With PBEsol on rescaled r2SCAN geometries, we obtain for decohesion between adjacent (111) planes in cubic TiPt₃ (space group Pm-3m) (Cu₃Au-type, interplanar spacing 2.26 Å at the cut, Pt and Ti exposed on both fracture surfaces) (remark: not checked against measurements) a relaxed work of separation W_sep in the 1×1 surface cell (both surfaces combined) of 3.96 J/m², a rigid W_sep (both faces together, unrelaxed) of 4.24 J/m² and a σ_max of the rigid traction–separation curve (estimated at the r²SCAN peak position) of 32.5 GPa. Calculations on cleavage fracture on a (100) plane decorated with Y_Mo substitutional defects in cubic molybdenum (space group Im-3m) (Y areal density 2.52 nm⁻², i.e. 1 per 4 in-plane primitive cells, uncharged cell, interlayer spacing 1.58 Å at the cut) with r²SCAN (remark: not checked against measurements; r2SCAN probably overstates the clean faces' magnetism) yield an ideal work of separation to form two relaxed surfaces of 5.41 J/m². With RPBE on rescaled r2SCAN geometries, we obtain for cleavage through a sheet of Sn on Cu sites in the (111) plane of Cu (space group Fm-3m) (2.01 Sn per nm² or 1 per 9 primitive cells of the plane, neutral cell, cut between atomic planes 2.06 Å apart) (remark: not checked against measurements) an ideal work of separation to form two relaxed surfaces of 1.861 J/m². Calculations on decohesion between adjacent (100) planes in orthorhombic disilicon dinitride oxide (space group Cmc2₁) (sinoite structure, axes c < b < a, a cut that shares one atomic plane's atoms between the two sides, with O outermost on both sides, reconstructed in a cell of 7.33 × 7.33 Å at 97°) with PBEsol on rescaled r2SCAN geometries (remark: not checked against measurements; may be of another magnetic state; may depend on the slab's thickness; the clean faces are a reconstruction, which may need heat to form; the slab may have begun to change phase, so it may depend on the thickness) yield a relaxed cleavage energy (sum over both faces, most stable structure found in r2SCAN) of 3.88 J/m². With r2SCAN+rVV10 on r2SCAN geometries, we obtain for cleavage fracture on a (0001) plane decorated with Pt_Ru substitutional defects in hexagonal ruthenium (space group P6₃/mmc) (Pt areal density 3.95 nm⁻², i.e. 1 per 4 in-plane primitive cells, uncharged cell, interlayer spacing 2.13 Å at the cut) (remark: not checked against measurements) an ideal work of separation to form two relaxed surfaces of 6.03 J/m². Calculations on decohesion between adjacent (110) planes in cubic cadmium selenide (space group F-43m) (cadmium and selenium in the top layer of each fracture surface, split between planes spaced 2.17 Å apart) with r²SCAN (remark: not checked against measurements) yield a relaxed work of separation W_sep in the 1×1 surface cell (both surfaces combined) of 0.730 J/m², a rigid W_sep (both faces together, unrelaxed) of 1.249 J/m², an ideal cleavage strength (rigid separation) of 8.39 GPa, a critical opening δc at peak cohesive stress of 0.6 Å and an unrelaxed cleavage energy per broken bond of 1.04 eV. Calculations on cleavage fracture on a (111) plane decorated with Ge_Ir substitutional defects in cubic iridium (space group Fm-3m) (Ge areal density 3.91 nm⁻², i.e. 1 per 4 in-plane primitive cells, uncharged cell, interlayer spacing 2.22 Å at the cut) with r²SCAN (remark: not checked against measurements) yield an ideal work of separation to form two relaxed surfaces of 4.34 J/m². With RPBE on rescaled r2SCAN geometries, we obtain for cleavage on the (111) plane of Ir3Ta (space group Pm-3m) (L12 structure, cut between atomic planes 2.25 Å apart, with Ir and Ta outermost on both sides) (remark: not checked against measurements) a relaxed work of separation W_sep in the 1×1 surface cell (both surfaces combined) of 4.94 J/m², a rigid W_sep (both faces together, unrelaxed) of 5.17 J/m² and a σ_max of the rigid traction–separation curve (estimated at the r²SCAN peak position) of 39.5 GPa.